Computed values

At the DD-r2SCANH with spin-orbit coupling level, rhombohedral NaLaHgSe3 (R3m) shows an excess of the least direct gap over the band gap by DD-r2SCANH of 0.00 eV.

According to DD-r2SCANH with spin-orbit coupling, monoclinic SrGeI4 (P2_1/m) has an excess of the least direct gap over the band gap by DD-r2SCANH of 0.16 eV.

According to DD-r2SCANH with spin-orbit coupling, tetragonal RaC4O4 (I4_1/a) has an excess of the least direct gap over the band gap by DD-r2SCANH of 0.00 eV.

At the DD-r2SCANH with spin-orbit coupling level, orthorhombic LiGeBr3 (Pnma) shows an excess of the least direct gap over the band gap by DD-r2SCANH of 0.13 eV.

At the DD-r2SCANH with spin-orbit coupling level, monoclinic BiMgSe2I (C2/m) shows an excess of the least direct gap over the band gap by DD-r2SCANH of 0.00 eV.

According to DD-r2SCANH with spin-orbit coupling, orthorhombic BaBiO2Cl (Cmcm) has an excess of the least direct gap over the band gap by DD-r2SCANH of 0.03 eV.

At the DD-r2SCANH with spin-orbit coupling level, orthorhombic osmium diantimonide (Pnnm) shows an excess of the least direct gap over the band gap by DD-r2SCANH of 0.37 eV.

According to DD-r2SCANH with spin-orbit coupling, monazite-type lanthanum orthovanadate has an excess of the least direct gap over the band gap by DD-r2SCANH of 0.11 eV.

According to DD-r2SCANH with spin-orbit coupling, tetragonal Li2Zn2In3P5 (I-4m2) has an excess of the least direct gap over the band gap by DD-r2SCANH of 0.00 eV.

At the DD-r2SCANH with spin-orbit coupling level, hexagonal KGeAs (P6_3mc) shows an excess of the least direct gap over the band gap by DD-r2SCANH of 0.05 eV.

According to DD-r2SCANH with spin-orbit coupling, trigonal LaTiSbO6 (P312) has an excess of the least direct gap over the band gap by DD-r2SCANH of 0.14 eV.

At the DD-r2SCANH with spin-orbit coupling level, orthorhombic Hg2AlPSe2 (Imm2) shows an excess of the least direct gap over the band gap by DD-r2SCANH of 0.00 eV.